Computed values

| formula | system | method | remark | net s spin on the atom (in its PAW sphere) [electrons] | net p spin on the atom (in its PAW sphere) [electrons] | net d spin on the atom (in its PAW sphere) [electrons] |
|---|---|---|---|---|---|---|
| amorphous InGaZnO4 | Ga atom (neighbours O at 1.78, 1.85 and 1.89 Å; nearest metal Ga at 3.00 Å; 1.9 Å from the defect) with the most spin in its sphere at an O vacancy (charge +1; the missing O was bonded to 1 In, 1 Ga and 2 Zn; nearest metals Ga at 1.9 Å, Zn at 2.2 Å, Zn at 2.3 Å, In at 2.5 Å and Zn at 3.3 Å) | HSE06 on r²SCAN geometries | a learned potential made the glass; it may ionize in a larger cell; this form is never the stable one in HSE06 | 0.086 | 0.094 | 0.011 |